2×1-reconstructed Ge(100) with OH and H sharing each dimer and no alternation of the OH side along the row, reaction O-H* + Ta(NMe2)5 → O-Ta(NMe2)4* + HNMe2 (first ligand exchange), 1.28 nm² surface cell by r2SCAN+rVV10 → interatomic distance of the newly created Ta-O bond in the reaction product 1.93 Å